Calculated properties

Task: estimate the optB88-vdW//rev-vdW-DF2 result for the reaction Ru(PF3)5* → Ru(PF3)4* + PF3* on Ru(0001) precovered with 5.0 O per nm² (1.59 nm² cell) (remark: the same calculation in rev-vdW-DF2 missed its lab check on clean surfaces' barriers; the barrier may be too high, as the path starts above the reactants' lowest state; the clean surface's value is doubtful; further bonds break past the saddle).
Answer: ΔE_a,app (covered − clean), with gas-phase reference states 0.98 eV

Q: What does RPBE//rev-vdW-DF2 give for the elementary step SiH(CH3)3* → SiH(CH3)2* + CH3* on Ir(111) at an F precoverage of 11.6 nm⁻² (slab area 1.03 × 10⁻¹⁴ cm² per cell) (remark: only an estimate, as no saddle converged; the clean surface's value is doubtful; it binds differently on the clean surface)?
A: The ΔE_a,app (covered − clean), with gas-phase reference states is -1.28 eV.

Q: What does rev-vdW-DF2 give for the reaction NH3* → NH2* + H* on Rh(211) precovered with 1.7 hfac per nm² (1.78 nm² cell, hfac: hexafluoroacetylacetonate) (remark: this method missed its lab check on clean surfaces' barriers; the layer has a lower arrangement that the search missed; the search may have missed a lower arrangement of the layer; the clean surface's cell may differ in width)?
A: The ΔE_a,app (covered − clean), with gas-phase reference states is -0.13 eV.

Q: What does RPBE//rev-vdW-DF2 give for HCOOH* → HCO* + OH* on (CH3)3CN-precovered Mo(110) (2.9 (CH3)3CN/nm²) (slab area 1.75 × 10⁻¹⁴ cm² per cell) (remark: the clean surface's cell may differ in width)?
A: The ΔE_a,app (covered − clean), with gas-phase reference states is 0.96 eV.